1. amorphous InGaZnO$_{4}$ generated with a cooling rate of 270 K/ps, O atom (bonded to 2 In and 2 Zn at 1.99 to 2.12 Å), defect-free, melt-quenched sample 6: HSE06 on r²SCAN geometries (remark: such values missed their lab check; a learned potential made the glass; the sign means little, as η is near 1) electric quadrupole coupling constant C_Q of the O-17 nucleus -2.76 MHz
2. amorphous Ga-Zn-O with Ga:Zn = 5:1, O atom (bonded to 3 Ga; to 4 Ga without the defect; 3.98 Å from the defect) at interstitial H (charge -1; as a hydroxyl; nearest metals Ga at 2.3 Å, Ga at 2.4 Å, Ga at 2.4 Å, Ga at 2.9 Å and Ga at 3.0 Å): LAK on r²SCAN geometries (remark: such values missed their lab check; a learned potential made the glass; metals trap two of the electrons, and in HSE06 such forms are almost never as stable as charge +1) electric quadrupole coupling constant C_Q of the O-17 nucleus 5.72 MHz
3. amorphous multicomponent oxide with In, Ga and Zn cations in a mole ratio of 1:3:6, O atom (bonded to 1 Ga and 3 Zn at 1.86 to 2.14 Å), defect-free, melt-quenched sample 1: HSE06 on r²SCAN geometries (remark: such values missed their lab check; a learned potential made the glass) electric quadrupole coupling constant C_Q of the O-17 nucleus 2.65 MHz
4. amorphous multicomponent oxide with In, Ga and Zn cations in a mole ratio of 1:2:1, O atom (bonded to 3 Ga; 2.99 Å from the defect) at an O vacancy holding one H (charge +1; as H on metal; the missing O was bonded to 1 In, 1 Ga and 1 Zn; nearest metals Ga at 1.8 Å, In at 2.1 Å, Zn at 2.5 Å, Ga at 2.8 Å and Zn at 3.4 Å): r²SCAN (remark: such values missed their lab check; a learned potential made the glass) electric quadrupole coupling constant C_Q of the O-17 nucleus 4.24 MHz, EFG asymmetry parameter η 0.42
5. amorphous multicomponent oxide with In, Ga and Zn cations in a mole ratio of 10:1:1, O atom (bonded to 4 In at 2.08 to 2.29 Å), defect-free, melt-quenched sample 1: r²SCAN with semicore states (remark: such values missed their lab check; a learned potential made the glass) electric quadrupole coupling constant C_Q of the O-17 nucleus -2.11 MHz
6. amorphous multicomponent oxide with In, Ga and Zn cations in a mole ratio of 3:1:2, O atom (bonded to 2 In, 1 Ga and 1 Zn; to 1 In, 1 Ga and 1 Zn without the defect; 2.99 Å from the defect) at interstitial H (charge +1; as a hydroxyl; nearest metals In at 2.6 Å, In at 2.7 Å, In at 2.8 Å, Ga at 2.8 Å and In at 2.9 Å): r²SCAN (remark: such values missed their lab check; a learned potential made the glass) electric quadrupole coupling constant C_Q of the O-17 nucleus -3.45 MHz, EFG asymmetry parameter η 0.72
7. amorphous multicomponent oxide with In, Ga and Zn cations in a mole ratio of 2:1:1, O atom (bonded to 1 In, 1 Ga and 2 Zn at 1.86 to 2.24 Å), defect-free, melt-quenched sample 2: HSE06 on r²SCAN geometries (remark: such values missed their lab check; a learned potential made the glass) electric quadrupole coupling constant C_Q of the O-17 nucleus -2.09 MHz
8. amorphous Ga2O3, O atom (bonded to 3 Ga at 1.88 to 1.90 Å), defect-free, quenched sample 4: r²SCAN (remark: such values missed their lab check; a learned potential made the glass) electric quadrupole coupling constant C_Q of the O-17 nucleus 5.82 MHz, EFG asymmetry parameter η 0.15
9. amorphous In-Ga oxide (In:Ga = 3:1), O atom (bonded to 3 In and 1 Ga at 1.96 to 2.33 Å), defect-free, quenched sample 2: r²SCAN (remark: such values missed their lab check; a learned potential made the glass) electric quadrupole coupling constant C_Q of the O-17 nucleus 2.73 MHz, EFG asymmetry parameter η 0.82
10. amorphous multicomponent oxide with In, Ga and Zn cations in a mole ratio of 2:3:1, O atom (bonded to 2 In and 2 Ga; to 2 In and 1 Ga without the defect; 3.32 Å from the defect) at an O vacancy holding one H (charge -1; as H on metal; the missing O was bonded to 2 In, 1 Ga and 1 Zn; nearest metals In at 1.5 Å, In at 1.8 Å, In at 2.6 Å, In at 2.8 Å and Ga at 3.4 Å): HSE06 on r²SCAN geometries (remark: such values missed their lab check; a learned potential made the glass; metals trap two of the electrons, and in HSE06 such forms are almost never as stable as charge +1) electric quadrupole coupling constant C_Q of the O-17 nucleus -3.63 MHz
11. amorphous In-Zn-O with In:Zn = 1:2, O atom (bonded to 1 In and 3 Zn; 2.74 Å from the defect) at an O vacancy (charge +2; the missing O was bonded to 2 In and 2 Zn; nearest metals In at 2.2 Å, Zn at 2.3 Å, Zn at 2.4 Å, In at 2.6 Å and Zn at 3.4 Å): LAK on r²SCAN geometries (remark: such values missed their lab check; a learned potential made the glass; includes a lasting rearrangement of the glass) electric quadrupole coupling constant C_Q of the O-17 nucleus -2.68 MHz
12. amorphous multicomponent oxide with In, Ga and Zn cations in a mole ratio of 4:2:3, O atom (neighbours Zn at 1.88 Å (which has 4 O), In at 2.12 Å (6 O), In at 2.17 Å (6 O), In at 2.60 Å (5 O); 2.65 Å from the defect) at interstitial H (charge -1; as H on metal; nearest metals In at 1.9 Å, In at 1.9 Å, Zn at 3.5 Å, Zn at 3.5 Å and In at 3.6 Å): HSE06 on r²SCAN geometries (remark: such values missed their lab check; a learned potential made the glass; usually not the lowest form at this charge; includes a lasting rearrangement of the glass) electric quadrupole coupling constant C_Q of the O-17 nucleus -2.14 MHz, EFG asymmetry parameter η 0.40
13. amorphous multicomponent oxide with In, Ga and Zn cations in a mole ratio of 1:1:2, O atom (bonded to 4 Zn; 3.92 Å from the defect) at interstitial H (charge -1; as a hydroxyl; nearest metals Zn at 2.5 Å, In at 2.6 Å, Zn at 2.6 Å, Zn at 2.9 Å and Zn at 3.0 Å): r²SCAN (remark: such values missed their lab check; a learned potential made the glass; it may ionize in a larger cell; metals trap two of the electrons, and in HSE06 such forms are almost never as stable as charge +1; includes a lasting rearrangement of the glass) electric quadrupole coupling constant C_Q of the O-17 nucleus 2.31 MHz, EFG asymmetry parameter η 0.81
14. amorphous multicomponent oxide with In, Ga and Zn cations in a mole ratio of 2:1:2, O atom (bonded to 1 Ga and 2 Zn; to 2 Ga and 1 Zn without the defect; 2.90 Å from the defect) at an O vacancy holding one H (charge +1; as H on metal; the missing O was bonded to 1 In and 2 Ga; nearest metals Ga at 2.1 Å, Ga at 2.4 Å, In at 2.7 Å, Zn at 3.2 Å and Zn at 3.2 Å): HSE06 on r²SCAN geometries (remark: such values missed their lab check; a learned potential made the glass) electric quadrupole coupling constant C_Q of the O-17 nucleus 4.62 MHz
15. amorphous multicomponent oxide with In, Ga and Zn cations in a mole ratio of 5:1:6, O atom (bonded to 1 Ga and 3 Zn; 2.75 Å from the defect) at an O vacancy holding one H (charge +1; as H on metal; the missing O was bonded to 1 In, 1 Ga and 1 Zn; nearest metals Ga at 1.8 Å, In at 2.0 Å, Zn at 2.8 Å, In at 3.4 Å and Zn at 3.7 Å): r²SCAN (remark: such values missed their lab check; a learned potential made the glass) electric quadrupole coupling constant C_Q of the O-17 nucleus 4.15 MHz, EFG asymmetry parameter η 0.50
16. amorphous In-Zn-O with In:Zn = 1:3, O atom (bonded to 3 In and 1 Zn; 3.85 Å from the defect) at interstitial H (charge -1; as a hydroxyl; nearest metals Zn at 2.2 Å, Zn at 2.4 Å, Zn at 2.4 Å, Zn at 2.4 Å and Zn at 2.4 Å): LAK on r²SCAN geometries (remark: such values missed their lab check; a learned potential made the glass; it may ionize in a larger cell; metals trap two of the electrons, and in HSE06 such forms are almost never as stable as charge +1) electric quadrupole coupling constant C_Q of the O-17 nucleus 2.08 MHz